First-principles data

cubic yttria (#206), silicon substitutional on yttrium complexed with a nitrogen substitutional on oxygen; PBE0 (remark: N_O–Si_Y(+5) has rearranged away from the named sites; N_O–Si_Y(+5) may not be converged); charge-state transition level (+4/+5) referenced to the VBM 0.98 eV
Ca2MnNbO6 (P21/c); r2SCAN; average volume per atom 12 Å³/atom
2H-aluminum nitride, hydrogen in an interstitial position complexed with a carbon substitutional on nitrogen; HSE06; total magnetization for charge state q = +1 1 Bohr magnetons; total magnetization for charge state q = 0 0 Bohr magnetons; total magnetization for charge state q = -2 0 Bohr magnetons
YSeBr (Pmmn); r²SCAN+rVV10; first-neighbor distance r(Y–Br) 2.81 Å; first-neighbor distance r(Y–Se) 2.83 Å
(1 1 2) Ba$_{5}$Sn$_{3}$ surface (#140), terminated by a half layer of Ba over Ba; r2SCAN; γ$_{surf}$ 0.5 J/m²
ordered In$_{0.875}$Ga$_{0.125}$P (#216), indium vacancy, site 4a at 0 0 0, in the growth that favours it most; r²SCAN+rVV10 with HSE06 band edges (remark: further charges may be stable); formation energy (E$_{F}$ = E$_{g}$/2) 2.08 eV
Ca2Fe9O13 (C2/m), (001) surface, ending in half a plane of O over Fe; r2SCAN; magnetic moment within the atomic spheres of the uppermost Fe atoms 3.39 Bohr magnetons
AgZrO(AsO4) (C2/c), (100) surface, ending in O over O and AgZrOAs, from the bulk band edges; r2SCAN; CBM depth below vacuum 3.9 eV
(0 0 1) BaAl$_{2}$Si$_{2}$ surface (#63), terminated by a half layer of Ba over Si; r2SCAN; change in distance of the outermost Ba atoms from the slab midplane on relaxation -0.19 Å
ZnTe (zinc telluride), platinum interstitial migration, zinc-blende, neutral; RPA+ on HSE06's orbitals (remark: this method missed its lab check); migration barrier in all three dimensions 0.56 eV
(1 0 0) orthorhombic iron(II) disulfide surface, terminated by S over Fe, from the bulk band edges; HSE06; CBM depth below vacuum 4.2 eV
(1 0 0) GdPd$_{2}$Si surface (#62), terminated by Gd over Si; r2SCAN; average surface stress (f$_{xx}$ + f$_{yy}$)/2 (positive in tension) 1.6 N/m
Rb$_{2}$S$_{5}$ (rubidium pentasulfide) (#19), (0 1 1)-oriented surface, terminated by Rb (out of Rb$_{2}$S$_{2}$) over a half layer of S, RbS$_{2}$ (out of Rb$_{2}$S$_{2}$) and S, from the bulk band edges; r²SCAN+rVV10; ionisation energy 3.6 eV
ZrN (zirconium mononitride) (#225), diffusion of zirconium-site manganese via zirconium vacancies, rock-salt; r2SCAN (remark: The lowest form has the vacancy as far from the guest as the definition allows, so they may repel, and be kept together only by the definition); energy barrier for three-dimensional migration 3.54 eV; energy of the highest-lying transition state in which the impurity atom moves 1.33 eV
(1 0 0) CuTi$_{2}$O$_{2}$(PO$_{4}$)$_{2}$ surface (#14), terminated by a half layer of Cu over O; r2SCAN; change in distance of the outermost Cu atoms from the slab midplane on relaxation -0.86 Å
(0 0 1) K$_{2}$CdSb(SH)S$_{3}$ surface (#2), terminated by K over Sb, from the bulk band edges; r²SCAN+rVV10; CBM depth below vacuum 1.7 eV